Computed values

With r²SCAN+SOC, we obtain for TaW₃Mo₄Ru₄Pt₄ (space group Immm) an average DOS within approximately ±0.4 eV of the Fermi level of 0.591 states/eV per atom. Calculations on Ti4VC2N3 (space group R3m) with LDA yield an average DOS within approximately ±0.2 eV of the Fermi level of 0.346 states/eV per atom.